DFT results

r2SCAN+rVV10 predicts that C24H34CoN2O10 [P-1] has a shortest H–O bond length of 0.98 Å, a shortest H–C bond length of 1.08 Å, a shortest C–O bond length of 1.22 Å, a shortest N–C bond length of 1.34 Å, a nearest-neighbour C–C distance of 1.38 Å and a shortest Co–O bond length of 2.10 Å. r²SCAN predicts that PaPd6Tl [P4/mmm] has a Vzz at the Tl nucleus of 2.26 ×10²¹ V/m² and a quadrupole asymmetry parameter for thallium of 0.00. r2SCAN+rVV10 predicts that Na2 Pa2 Pu1 Se6 [C2/m] has a shortest Pa–Se bond length of 2.88 Å, a shortest Pu–Se bond length of 2.96 Å and a shortest Na–Se bond length of 3.00 Å. r2SCAN+U gives F3 O3 V2 [P1] a hull distance of 11 meV per atom and a ρ of 3.46 g/cm³.